Computed values

## OH2SeCl2 (P-1)
r²SCAN+D4 results
formation energy per atom: -0.65 eV atom⁻¹

## ScNi3B2 (P6/mmm)
DFT (r2SCAN) results
formation energy per atom: -0.51 eV atom⁻¹

## LaMgAl (Imma)
DFT (r2SCAN) results
formation energy per atom: -0.35 eV atom⁻¹

## Y4Zr3O12 (P-1)
DFT (r2SCAN) results
formation energy per atom: -3.84 eV atom⁻¹

## Li11Co2N7 (P1)
DFT (r2SCAN) results
formation energy per atom: -0.38 eV atom⁻¹

## As8S14 (P-1)
r²SCAN+rVV10 results
formation energy per atom: -0.07 eV atom⁻¹

## LiCoNi3Si3 (R3)
DFT-PBE results
formation energy per atom: -0.54 eV atom⁻¹

## cubic Tl2SiF6 (Fm-3m)
hybrid DFT (HSE06) results
formation energy per atom: -2.77 eV atom⁻¹

## Cs2LiGdI6 (Fm-3m)
DFT-PBE results
formation energy per atom: -1.47 eV atom⁻¹

## La2MnCo3 (R-3m)
DFT-PBE results
formation energy per atom: 0.00 eV atom⁻¹

## La3Bi2Sb (P-3m1)
DFT (r2SCAN) results
formation energy per atom: -1.39 eV atom⁻¹

## KTlHfCl6 (Pc)
HSEsol results
formation energy per atom: -1.90 eV atom⁻¹

## Pb3FeAs8O24 (C2/m)
r²SCAN+U+rVV10 results
formation energy per atom: -1.45 eV atom⁻¹

## Cs2FeScO4 (F-43m)
r²SCAN+U results
formation energy per atom: -2.32 eV atom⁻¹

## Pd8In (I4/mmm)
DFT-PBE results
formation energy per atom: -0.21 eV atom⁻¹

## Ta5Al3B (P63/mcm)
DFT (r2SCAN) results
formation energy per atom: -0.45 eV atom⁻¹

## ordered Ba0.5Sr0.5Fe2O4 (P-31m)
DFT-PBE results
formation energy per atom: -1.87 eV atom⁻¹

## half-Heusler YNiSb
DFT-PBE results
formation energy per atom: -0.91 eV atom⁻¹

## Mn2RuBr7 (C2/m)
DFT (r2SCAN) results
formation energy per atom: -0.89 eV atom⁻¹

## K3Ba2CaBi3 (Imm2)
vdW-DF-cx results
formation energy per atom: -0.65 eV atom⁻¹

## FeSiO3 bridgmanite
DFT (r2SCAN) results
formation energy per atom: -2.10 eV atom⁻¹
experimental value: FeSiO3 (phase not stated): formation enthalpy = -1155 kJ/mol (298 K)

## RbSc2Cl6 (Fd-3m)
DFT (r2SCAN) results
formation energy per atom: -2.27 eV atom⁻¹

## Sr4Fe2Al2O11 (Cmmm)
r²SCAN+U results
formation energy per atom: -2.73 eV atom⁻¹

## LiAgTe (F-43m)
DFT (r2SCAN) results
formation energy per atom: -0.64 eV atom⁻¹